Simulation summary

According to r2SCAN, the (100) surface of BaCoGa6 (P4/mmm) has a surface energy γ of 0.85 J m-2.